Computed values

HSE06+D3(BJ)//r²SCAN+rVV10 run on monolayer WS2 (remark: a thin slab's edges, which may be those of its other face) finished: valence band maximum relative to the vacuum level = -6.12 eV, conduction band minimum relative to the vacuum level = -3.79 eV
HSE06//r²SCAN+rVV10 run on amorphous Al2O3 with 7.2 OH per nm² (remark: one small patch, and a learned potential made the glass; the surface is metastable, as it has a lower form; a thin slab's edges, which may be those of its other face) finished: valence band maximum relative to the vacuum level = -7.60 eV, conduction band minimum relative to the vacuum level = -1.92 eV